First-principles data

B2 ScRu [Pm-3m], (110) surface, 13.6 Å film by DFT (PBEsol) => density of states within about 0.2 eV of the Fermi energy 0.885 states/eV per atom
CaPbSn2 [P2/m], v(Sn)[0] (site 1 of 4), 24-atom cell, from the pure elements by DFT (PBEsol) (remark: doubtful: it includes the strain energy of another functional's geometry) => defect formation enthalpy ΔH_f 1.02 eV
ordered Sb2Se0.5Te2.5, v(Te)[0] (site 1 of 3) in a sheet, 20-atom cell by HSE06@PBE => computed largest energy gap near the Fermi level 0.553 eV, computed ε(lowest unoccupied) − ε(highest occupied) 0.553 eV
AlIn [P4/mmm], Zn substituting for In, 1 in 16 by r2SCAN+rVV10 => substitution energy 0.01 eV